Simulation summary

tetragonal La5P4O [#79] by r2SCAN+rVV10 -> lanthanum 5d occupation number per atom 1.9, E_F-referenced center of mass of the occupied La 5d partial DOS -2.96 eV, lanthanum 4f occupation number per atom 0.2, E_F-referenced center of mass of the occupied La 4f partial DOS -2.22 eV, phosphorus 3p occupation number per atom 3.8, E_F-referenced center of mass of the occupied P 3p partial DOS -2.36 eV
orthorhombic Ni2MgAs [#63] by r2SCAN meta-GGA -> principal component of the electric field gradient at the magnesium site 0.84 ×10²¹ V/m², (V_xx − V_yy)/V_zz at the Mg site 0.12, magnitude of e²qQ/h at the Mg site 4.03 MHz, frequency of the uppermost Mg NQR line 1.21 MHz, principal component of the electric field gradient at the nickel site -1.90 ×10²¹ V/m², (V_xx − V_yy)/V_zz at the Ni site 0.65
Mn3Pd4Pt [Cmmm] by r2SCAN + SOC -> μ_orb of Pt (spins ∥ c) -0.033 μ_B, Pt orbital magnetic moment (spin quantization axis along b) -0.011 μ_B
tetragonal TiGeAs [#129] by r2SCAN meta-GGA -> E_F-referenced center of mass of the occupied As 4s partial DOS -10.69 eV, arsenic 4p occupation number per atom 3.6, E_F-referenced center of mass of the occupied As 4p partial DOS -2.86 eV
monoclinic BiCe2Rb3Se6 [#12] by r2SCAN+rVV10 -> compression modulus 37 GPa
orthorhombic InScTe3 [#36] by r2SCAN+rVV10 -> m*_h,b 0.39 m₀, hole mass along the a-axis 0.64 m₀, hole effective mass along c 0.76 m₀
monoclinic Pd3AgNa4O8 [#12] by r2SCAN meta-GGA -> principal component of the electric field gradient at the silver site 8.88 ×10²¹ V/m², (V_xx − V_yy)/V_zz at the Ag site 0.29
Ba2Rh3PtSn4 [P-4m2] by r2SCAN meta-GGA -> barium 5p occupation number per atom 6.0, E_F-referenced center of mass of the occupied Ba 5p partial DOS -13.34 eV, rhodium 4d occupation number per atom 8.6, E_F-referenced center of mass of the occupied Rh 4d partial DOS -2.10 eV, platinum 5d occupation number per atom 9.1, E_F-referenced center of mass of the occupied Pt 5d partial DOS -3.35 eV
monoclinic Rh2CuAg3O6 [#12] by r2SCAN+U -> worst-axis resistivity scaling figure of merit ρ_0 × λ 115 ×10⁻¹⁶ Ω m², current spin polarisation P -99 %
trigonal Y2Rb2SeS3 [#156] by r2SCAN+rVV10 -> mean Bader charge on rubidium atoms 0.79 e, mean Bader charge on yttrium atoms 2.02 e, mean Bader charge on selenium atoms -1.37 e, mean Bader charge on sulfur atoms -1.42 e
triclinic LaSe2F [#2] by r2SCAN meta-GGA -> mean Bader charge on lanthanum atoms 2.06 e, mean Bader charge on selenium atoms -0.63 e, mean Bader charge on fluorine atoms -0.81 e
rhombohedral Ir3ScBa4O12 [#166] by r2SCAN meta-GGA -> compression modulus 127 GPa
monoclinic Pt2CuCa7O12 [#5] by r2SCAN meta-GGA -> C11 192 GPa, C12 97.6 GPa, C13 73.9 GPa, C22 170 GPa, C23 67.2 GPa, C33 226 GPa
tetragonal MnAs2F12 [#122] by r2SCAN+U -> average spin moment m_s per Mn site including the moments it induces 5 μ_B
cubic Sn3LaBa4O12 [#229] by r2SCAN meta-GGA -> enthalpy of formation -2.5 eV per atom
cubic ZnAuScY [#216] by r2SCAN meta-GGA -> compression modulus 88 GPa
trigonal PtFePbO6 [#147] by HSE06 hybrid DFT -> calculated E_g 1.0 eV
cubic Li3N12H36AsSe4 [#217] by r2SCAN+rVV10 -> arsenic 4s occupation number per atom 1.5, occupied As 4s band center relative to the valence band maximum -11.97 eV, arsenic 4p occupation number per atom 2.9, occupied As 4p band center relative to the valence band maximum -5.32 eV, nitrogen 2p occupation number per atom 4.4, occupied N 2p band center relative to the valence band maximum -5.58 eV
orthorhombic Ga5Ir6Zr [#65] by r2SCAN meta-GGA -> ε_2 at 0.5 eV excluding the intraband (Drude) term 40, ε_2 at 0.75 eV excluding the intraband (Drude) term 31, ε_2 at 1 eV excluding the intraband (Drude) term 31, ε_2 at 1.25 eV excluding the intraband (Drude) term 19, ε_2 at 1.5 eV excluding the intraband (Drude) term 16, ε_2 at 2 eV excluding the intraband (Drude) term 16
monoclinic AuMg11Sr [#12] by r2SCAN meta-GGA -> real part of the dielectric function at 633 nm -21, imaginary part of the dielectric constant at a wavelength of 633 nm 16
Zr5Au3 [P4/mmm] by r2SCAN meta-GGA -> zirconium 4d occupation number per atom 3.1, E_F-referenced center of mass of the occupied Zr 4d partial DOS -1.80 eV, gold 5d occupation number per atom 9.5, E_F-referenced center of mass of the occupied Au 5d partial DOS -5.29 eV
ZnMn3O7 [R-3] by r2SCAN+U shifted to the HSE06 gap -> n_o(589 nm) 2.60, refractive index along the c axis at 589 nm 2.23
tetragonal Cd5OS4 [#119] by r2SCAN + SOC -> r2SCAN+SOC band gap 1.16 eV
tetragonal Ir5V4Nb [#123] by r2SCAN meta-GGA -> shortest V–Ir bond length 2.60 Å, shortest Nb–Nb distance 2.78 Å
BaSrMnS3 [Pnma] by r2SCAN+rVV10 -> K/μ 1.79, longitudinal wave velocity 4.52 km s⁻¹, v_t 2.56 km s⁻¹, Debye sound velocity v_D 2.84 km s⁻¹, θ_Debye 289 K, minimum lattice thermal conductivity κ_min 0.62 W/mK
hexagonal Sn2Ti6As [#189] by r2SCAN meta-GGA -> worst-axis resistivity scaling figure of merit ρ_0 × λ 63.4 ×10⁻¹⁶ Ω m²
triclinic Al4Sr3O9 [#2] by r2SCAN meta-GGA -> G 38.0 GPa, Young's modulus (Y) 100 GPa, ν 0.32, density 3.72 g cm⁻³, bulk modulus (K) 89.8 GPa, universal anisotropic index 0.95
monoclinic UCdNa2Br8 [#10] by r2SCAN+U -> effective density of states for holes at T = 300 K 4.2e+20 cm^-3, energy offset ΔE to the next same-spin valence band 0.00 eV, E_VBM − E_VBM(opposite spin) 0.38 eV
tetragonal Pd4Y2GeSi3 [#115] by r2SCAN meta-GGA -> calculated E_g 0.0 eV
rhombohedral Te2O3F3 [#148] by HSE06 hybrid DFT -> calculated E_g 3.8 eV
monoclinic PaCs2Se3 [#12] by r2SCAN+rVV10 -> effective mass of electrons 9.00 m₀
monoclinic ScLi2Br5 [#8] by r2SCAN+rVV10 -> valence-band hole effective mass at an angle of 7° to the reciprocal axis a* 2.0 m₀, valence-band hole effective mass at an angle of 7° to c 6.7 m₀, m*_h,b 12 m₀